DFT results

gas-phase reaction RuOF4 + N2H4 → RuO(NH2NH)F3 + HF by ωB97M-V//ωB97X-D3(BJ) -> Eckart tunneling factor at the highest transition state (100 °C) 1, Eckart tunneling factor at the highest transition state (200 °C) 1, Eckart tunneling factor at the highest transition state (300 °C) 1, Eckart tunneling factor at the highest transition state (400 °C) 1
TiH⁻ → H⁻ + Ti (gas phase) by ωB97M-V//ωB97X-D3(BJ) (remark: not checked against measurements; a ground state's spin is unsure) -> dissociation energy at 0 K 2.18 eV
ZrO2 (polar orthorhombic Pca2₁) doped with Al on 6.25% of the cation sublattice and charge-balanced by vacancies on 1.56% of O sites, cell relaxed to zero stress, single Zr30Al2O63 SQS, lowest-energy polarization inversion path found with no imposed uniformity, 32 f.u. by LDA (remark: not checked against measurements) -> switching barrier 26.4 meV per formula unit
elementary step CH3CC* + * → CH2CC* + H* on θ-CuAl2(001) with Al termination by optB88-vdW//rev-vdW-DF2 (remark: the same calculation in rev-vdW-DF2 missed its lab check; the surface itself rearranges) -> activation barrier from the adsorbed reactant 1.18 eV
rhombohedral barium titanium oxide, carbon at an interstitial site, Δμi = 0 for all elements, relative to the elemental phases by rev-vdW-DF2 with HSE06 band edges (remark: a lower state may be missing; not checked against measurements) -> formation energy with Fermi level in mid gap 2.05 eV, most stable charge with Fermi level in mid gap 4 e
amorphous In-Ga-Zn-O (In:Ga:Zn = 4:2:3), Ga atom (bonded to 5 O at 1.84 to 2.14 Å), defect-free quenched configuration #1 by LAK on r2SCAN geometries (remark: such values missed their lab check; a learned potential made the glass; the sign means little, as η is near 1) -> quadrupole coupling C_Q of ⁷¹Ga -15.5 MHz
gaseous SiH3(iPr-amd)⁻, doublet, anion of: (N,N'-diisopropylacetamidinato)silane by ωB97X-D3(BJ) (remark: the ion is at best metastable) -> Hirshfeld charge on the Si atom 0.22 e, least positive Hirshfeld charge on one lone H on the central Si -0.17 e, most positive Hirshfeld charge on one lone H on the central Si -0.13 e, Hirshfeld charge on the N,N'-diisopropylacetamidinato ligand -0.78 e, Hirshfeld spin population on the Si atom 0.04, lowest Hirshfeld spin population on one lone H on the central Si 0.00
alpha-aluminium oxide (R-3c), niobium incorporated on the aluminum sublattice by HSE06 -> emission width at 300 K (electron capture at charge +2) 0.84 eV
NH3 adsorbed on the N termination of epsilon-TaN(10-11) by rev-vdW-DF2 (remark: this method missed its lab check on binding energies) -> harmonic free energy of adsorption at 10 Pa (200 °C) -0.53 eV, harmonic free energy of adsorption at 10 Pa (300 °C) -0.31 eV, harmonic free energy of adsorption at 10 Pa (400 °C) -0.08 eV
low-density non-crystalline InGaZnO4 (mass density 5.24 g/cm³), O atom (bonded to 2 In, 1 Ga and 1 Zn; 2.82 Å from the defect) at interstitial H (charge -1; as a hydroxyl; nearest metals In at 2.6 Å, In at 2.6 Å, Ga at 2.7 Å, Ga at 2.8 Å and In at 2.8 Å) by HSE06 on r2SCAN geometries (remark: such values missed their lab check; a learned potential made the glass; metals trap two of the electrons, and in HSE06 such forms are almost never as stable as charge +1) -> quadrupole coupling C_Q of ¹⁷O -1.88 MHz
a-In-Zn-O (cation ratio In:Zn = 5:1), O atom (bonded to 4 In at 2.19 to 2.27 Å), defect-free quenched configuration #1 by r²SCAN (remark: such values missed their lab check; a learned potential made the glass) -> quadrupole coupling C_Q of ¹⁷O 1.25 MHz, field-gradient asymmetry η 0.57
otherwise H-covered Si(001)-2×1, band of the rock of SiH3 bonded to Ge (2 modes per cell) at the reacting site after the step SiH3Cl(g) → SiH3* + Cl* (at neighbouring atoms of two dimers in one row (bare Ge and bare Ge)), 2.4 nm² cell by rev-vdW-DF2 (remark: the product may have lower forms) -> harmonic wavenumber (intensity-weighted mean) 492 cm-1
β-Si3N4 (P63/m), interstitial Fe, charge +1, spin 3/2, about S6 symmetry, nucleus: N with 3 Si at 1.75 to 1.76 Å, 2.44 Å from the atom with the most spin, mean of 6 alike by HSE06 -> isotropic ¹⁴N hyperfine coupling a 2.40 MHz, axial ¹⁴N hyperfine coupling b (A∥ = a + 2b) 0.62 MHz, quadrupole coupling eQVzz/h of ¹⁴N -1.58 MHz, field-gradient asymmetry η 0.16, net spin on the atom (in its Voronoi cell) 0.016 electrons, net s spin on the atom (in its PAW sphere) 0.002 electrons
monoclinic cobalt monogermanide (C2/m), r2SCAN-relaxed structure, b < c < a by LAK + Boltzmann transport with a constant mean free path (remark: not checked against measurements) -> transverse orbital magnetoresistance Δρ/ρ (averaged over three axes, with field times mean free path at 100 T nm) 0.60 %, transverse orbital magnetoresistance Δρ/ρ (averaged over three axes, with field times mean free path at 1000 T nm) 19 %, longitudinal orbital magnetoresistance Δρ/ρ (averaged over three axes, with field times mean free path at 100 T nm) 0.34 %, longitudinal orbital magnetoresistance Δρ/ρ (averaged over three axes, with field times mean free path at 1000 T nm) 11 %
the aqueous cleavage of the Si-C bond of Si(OH)3-CH2SiH3 (a cluster model of SiC or SiCO) by F⁻, no further explicit waters, etchant at 1 mol/L, associative path by ωB97M-V/C-PCM//B3LYP-D4 (remark: this method missed its lab check; the change with temperature is unreliable; B3LYP-D4 and ωB97M-V disagree, so the saddle may be misplaced; with so few waters the separated reactants lie too high, so the etchant seems too reactive) -> log10 of the Eyring rate per bond in s⁻¹ (80 °C, 1 mol/L of etchant) 0.4
aluminium nitride, hydrogen at an interstitial site paired with scandium incorporated on the aluminum sublattice, charge -1, Cs symmetry, local vibrational mode: the highest of 3, mainly a stretch of Sc-H by PBEsol at r2SCAN's lattice -> harmonic wavenumber 1704 cm-1
hydroxylated m-ZrO2(-111) with 4.5 bridging OH/nm², reaction O-H* + MoCl5 → O-MoCl4* + HCl at a full inhibitor layer of bis(dimethylamino)dimethylsilane (bound by SiMe2(NMe2)2 + H* → SiC4H12N* + C2H7N; 2.3 per nm²), less one molecule per cell,, supercell area 1.33 nm², p_gas = 10 Pa by transition-state theory on HSE06-D3(BJ)//r2SCAN+rVV10 (remark: not checked against measurements; with estimated vibrations) -> Arrhenius activation energy of the reaction from the adsorbed state (400 °C) 1.95 eV, log10 of the rate constant of the reaction from the adsorbed state in s⁻¹ (400 °C) -1.0, log10 of the reverse rate constant in s⁻¹ (400 °C) 2.7, log10 of the reaction probability per collision (400 °C) 0.0
Co(CO)3(NO) on Ir(111) precovered with 0.25 ML O in fcc sites, (2×2) cell, adsorbed without dissociation, 0.98/nm² by rev-vdW-DF2 (remark: partly dissociated, with a bond stretched by over 18%; at best metastable, as a reacted form is lower in r2SCAN+rVV10) -> shortest bond from adsorbate N to surface Ir 1.96 Å
atomic H coadsorbed with 4.0 preadsorbed CH3C per nm² on Rh(111), lateral cell area: 1.01 nm² by RPBE//rev-vdW-DF2 (remark: the same calculation in rev-vdW-DF2 missed its lab check on clean surfaces) -> formation energy (against H2(g)) -0.36 eV, change in adsorption energy from the clean surface (positive if weaker) 0.01 eV
reaction Ru(CH3)Cp(CO)2(g) + 5 NH3(g) → Ru(s) + 5 HCN(g) + 2 CO(g) + 7 H2(g) + CH4(g) by ωB97M(2) with measured sublimation enthalpies (remark: the same calculation in ωB97M-V missed its lab check) -> reaction enthalpy at 298 K 8.79 eV
O vacancy with 2 added F atoms near the amorphous SiO2/amorphous InGaZnO4 interface, in the amorphous InGaZnO4, 6.4 Å away from interface 1 by r²SCAN (remark: one site in one model; shallow levels aren't counted) -> stable charge across the gap of amorphous InGaZnO4 0.00 e
an O vacancy with added 2 F near the interface of amorphous Al2O3 on amorphous InGaZnO4, 1.5 Å into the amorphous InGaZnO4 from interface 1 by r²SCAN (remark: one site in one model; the carrier is trapped on other atoms nearby; not checked against measurements) -> binding energy (positive if bound) relative to 2 free F atoms (charge 0 before and after) 10.09 eV
clean W(110), reaction Mo(NtBu)2(NMe2)2 → Mo(NtBu)(NMe2)2* + NtBu* (Mo(NtBu)2(NMe2)2 = bis(tert-butylimido)bis(dimethylamido)molybdenum) at a full inhibitor layer of 3-hexyne (bound by hexyne → C6H9* + ½ H2; 3.4 per nm²), supercell area 1.48 nm², p_gas = 10 Pa by transition-state theory on optB88-vdW//r2SCAN+rVV10 (remark: not checked against measurements; from a constrained structure, not a true saddle; its electronic state is in doubt; the final products' energy is unknown; with estimated vibrations) -> log10 of the net rate per site in s⁻¹, ignoring competing reactions (150 °C) -82.7, log10 of the net rate per site in s⁻¹, ignoring competing reactions (250 °C) -68.2, log10 of the net rate per site in s⁻¹, ignoring competing reactions (350 °C) -58.3
H-terminated GaN(0001) apart from the reaction site, reaction Ga(CH3)3(g) + NH2* → NH(Ga(CH3)2)* + CH4(g) (exchange with a surface group; the two bonds swap partners) at a surface Ga atom, 3/4 ML H, with an H-terminated Ga neighbour, 1.05 nm² supercell by rev-vdW-DF2//r2SCAN+rVV10 (remark: not checked against measurements; other bonds change too; the surface rearranged as it relaxed) -> reaction energy (from the separated reactants to the separated products) -0.77 eV, reaction energy (from the separated reactants to the adsorbed products, before desorption) -0.90 eV, desorption energy of the gaseous product 0.12 eV
[Ga(C3H7NO2)(OH)(H2O)4]²⁺ in aqueous solution, octahedral, singlet, ligand bound by 1 carboxyl O, protonated at amine N; ligand, in any protonation state: β-alaninate by ωB97M-V/SMD//B3LYP-D4 with no outer waters -> intrinsic atomic orbital charge on Ga 1.34 e, intrinsic atomic orbital charge on the β-alaninate ligand 0.33 e, mean intrinsic atomic orbital charge per water ligand 0.21 e, intrinsic atomic orbital charge on the hydroxide ligand -0.50 e, intrinsic atomic orbital charge on the most positive H 0.448 e
Hf0.5Zr0.5O2 (polar orthorhombic Pca2₁) doped with Al on 6.25% of the cation sublattice and charge-balanced by vacancies on 1.56% of O sites, film orientation (111), -1% biaxial strain, single quasi-random Hf15Zr15Al2O63 supercell, lowest unconstrained path located for switching 32 formula units by r2SCAN+rVV10 -> volume per cation site (at the transition state) 33.46 Å³, calculated band gap (at the transition state) 4.02 eV
monolayer H-MoTe2 on a polar monolayer of α-In2Se3-type Ga2S3, 1×1 on 1×1 cells, the polar layer strained to fit, the polar layer's dipole towards H-MoTe2, which lies on its fourfold side by rev-vdW-DF2 (remark: not checked against measurements) -> valence band offset (H-MoTe2's edge minus the polar layer's) 0.217 eV, valence band edge of H-MoTe2 relative to the vacuum below the polar layer -6.557 eV, conduction band offset (H-MoTe2's edge minus the polar layer's) -0.233 eV, conduction band edge of H-MoTe2 relative to the vacuum below the polar layer -5.400 eV
gas-phase dissociation Si(allyl)Cl3 → Si(allyl)Cl2 + Cl by ωB97M-V//ωB97X-D3(BJ) (remark: not checked against measurements) -> bond dissociation energy at 0 K 4.86 eV
germanium, gold at an interstitial site by r2SCAN with HSE06 band edges (remark: a lower state may be missing; the guest may have taken a host atom's site; this method missed its lab check) -> lowest stable charge -1 e
product complex of the gas-phase ligand exchange MoO2Cl2 + Al(N(CH3)2)3 → MoO2(N(CH3)2)Cl + Al(N(CH3)2)2Cl, spin multiplicity 1 by PW6B95-D3(BJ)//ωB97X-D3(BJ) (remark: not checked against measurements) -> enthalpy at 298 K relative to the separated reactants -222.5 kJ/mol
(10-15) twin plane in WC-type WC by r²SCAN (remark: not checked against measurements) -> work of cleaving the perfect crystal on the boundary's planes 10.15 J/m²
HfO2 (polar orthorhombic Pca2₁) doped with Dy on 18.8% of the cation sublattice and charge-balanced by vacancies on 4.69% of O sites, relaxed lattice parameters and positions (zero stress), one Hf26Dy6O61 SQS, no configurational averaging by PBEsol (remark: not checked against measurements; the polar phase is strongly distorted) -> mean optical permittivity 4.95